## MgGeN2 (R3m), +0.8% biaxial strain in the (0001) plane
r2SCAN meta-GGA results
mean atomic volume: 12 Å³ per atom

## titanium (Ti) (P6/mmm, no. 191)
DFT (PBEsol) results
lattice parameter a: 4.513 Å
cell parameter along the c axis: 2.797 Å
density ρ: 4.834 g cm⁻³
⟨dNN⟩: 2.669 Å
lab value: a = 4.625, c = 2.813 Å (ω, hexagonal, 298 K); Ti (P63/mmc): density 4.5 g/cm³ (wire)

## RuPdNi2Ge4 (Pm), +2.25% biaxial strain in the (100) plane
MACE-MPA-0 (machine-learned potential) results
mean atomic volume: 15 Å³ per atom

## W4S5Se3 (Pm, no. 6), Pm order with 35% unlike pairs
GFN1-xTB (tight binding) results
E − E(Pm order, 45% unlike pairs): 0.569 meV/atom

## CrFeCo3Cu3 (P-4m2)
DFT (PBEsol) results
DOS within ~0.2 eV of EF: 1.052 states/eV per atom
near-EF spin polarization: 0.93 %
maximum site-projected spin moment: 2.730 μ_B

## NaAuC2N2 (R-3, no. 148)
DFT (PBEsol) results
theoretical band-gap energy: 1.2 eV

## CuPt-ordered Ga2PAs (R3m, no. 160), +2.4% uniaxial strain along [0001]
PBEsol+SOC results
theoretical minimum direct band gap: 0.417 eV
lab value: GaP0.5As0.5 (alloy, F-43m): smallest direct gap 2.04 eV (polycrystal, 1e+17 carriers per cm³, 300 K, electroreflectance)

## NbWS2Se2, sheet, +0.5% uniaxial strain along a shortest lattice vector
DFT (PBEsol) results
lattice parameter a: 3.311 Å
b-axis length: 5.711 Å
⟨dNN⟩: 2.452 Å
z_max − z_min of the atomic positions: 3.243 Å
minimum distance from W to its nearest neighbors: 2.394 Å
distance from tungsten to the furthest atom in its first coordination sphere: 2.544 Å

## hafnium molybdenum titanium oxide (HfMoTi2O8) (P422, no. 89)
BLYP results
remark: doubtful: it includes the strain energy of another functional's geometry
formation enthalpy: -2.9 eV per atom

## Ti2AgZn (P4/mmm)
DFT (PBEsol) results
net magnetic moment μ: 0.0 μ_B/atom

## InGa3Al2N6 (Cm), +2% uniaxial strain along [010], other dimensions held
RPBE results
theoretical minimum direct band gap: 1.940 eV

## niobium iron antimonide (NbFeSb) (F-43m, no. 216), +6.75% shear strain between [001] and [110]
PBEsol+U results
energy difference ΔE with respect to the unstrained lattice: 16.27 meV/atom
shear stress σs: 4.590 GPa

## ZnMnO2 (P4mm)
DFT (PBEsol) results
net magnetic moment μ: 0.9 μ_B/atom

## BeMg (P-6m2), at 8 GPa
DFT-LDA results
lattice parameter a: 2.727 Å
cell parameter along the c axis: 4.069 Å
density ρ: 2.111 g cm⁻³
⟨dNN⟩: 2.573 Å
average Mg-site bond length (12 nearest neighbors): 2.650 Å

## tin titanium oxide (SnTiO4) (F-43m, no. 216)
DFT (PBE) results
theoretical band-gap energy: 3.8 eV

## Mg3S2Se (I-4m2, no. 119)
DFT-LDA results
formation enthalpy: -1.3 eV per atom

## intermetallic Fe7Ni (Cmmm, no. 65)
DFT (PBEsol) results
mean atomic volume: 11 Å³ per atom

## RuV2NbO8 (Cm), +2.25% uniaxial strain along [001]
DFT (PBE) results
theoretical band-gap energy: 0.0 eV

## w-BN (P63mc), +3% uniaxial strain along [0001], other dimensions held
DFT (PBEsol) results
⟨dNN⟩: 1.564 Å
minimum distance from N to its nearest neighbors: 1.564 Å
distance from nitrogen to the furthest atom in its first coordination sphere: 1.625 Å

## KScTi2O6 (Amm2)
DFT (PBEsol) results
hole effective mass (harmonic mean over directions): 1.619 m_e

## wurtzite AlN (P63mc)
r2SCAN meta-GGA results
vL (polycrystal): 10.92 km/s
polycrystalline transverse sound velocity: 6.390 km/s
Debye temperature ΘD from the average sound velocity: 966.9 K
lab value: longitudinal speed of sound 10.4 km/s, transverse speed of sound 6333 m/s (wurtzite), Debye temperature 1150 K (wurtzite)

## silver arsenide (Ag3As) (Pmm2, no. 25), -2% biaxial strain in the (001) plane
rev-vdW-DF2 results
theoretical band-gap energy: 0.0 eV

## 4H-silicon carbide, -1.5% biaxial strain in the (0001) plane
DFT-LDA results
theoretical band-gap energy: 2.1 eV
lab value: unstrained SiC (4H, P63mc): band gap 3.26 eV (indirect)

## potassium tin bromide (KSn2Br5) (I4/mcm, no. 140)
r2SCAN meta-GGA results
mean atomic volume: 32 Å³ per atom